Calculated properties

r²SCAN run on Y3MgSn2 (P-31m) finished: average volume per atom = 28 Å³ per atom
r2SCAN+rVV10 run on Mg₂P₂O₆·10H₂O (#8) finished: average volume per atom = 8 Å³ per atom
r²SCAN run on Co₂Pd₄P (#123) finished: magnetic moment per atom = 0.0 μB per atom
r²SCAN run on InGaO₂ (#139) finished: average volume per atom = 14 Å³ per atom
r2SCAN+U run on Na4MnO4 (Cmcm) finished: maximum local moment m_max = 2.43 Bohr magnetons, μ_0M = 0.29 T, lowest energy among non-FM spin configurations, referenced to FM = 3 meV per magnetic atom
r2SCAN+rVV10 run on Cu₃As₂ (#12) finished: average volume per atom = 16 Å³ per atom
r²SCAN run on Ba₄CeIr₂O₁₂ (#166) (remark: the magnetic order is undecided) finished: magnetic moment per atom = 0.0 μB per atom
r2SCAN+rVV10 run on Pt₂SnVSe₆ (#6) (remark: the magnetic order is undecided) finished: maximum local moment m_max = 1.59 Bohr magnetons, μ_0M = 0.07 T, modulus of the electron spin polarization P(E_F) = 39 %, lowest energy among non-FM spin configurations, referenced to FM = 0.0 meV per magnetic atom
r²SCAN run on BaGa₂TiO₆ (#14) finished: calculated lowest direct bandgap = 3.98 eV
r²SCAN run on TaMo2C2 (P-3m1) finished: average volume per atom = 12 Å³ per atom
r2SCAN+rVV10 run on Sr2HfS4 (Pbam) finished: shear modulus = 33 GPa, elastic modulus = 84 GPa
r²SCAN run on Ba₂NiPdNH (#47) finished: heat of formation = -0.5 eV/atom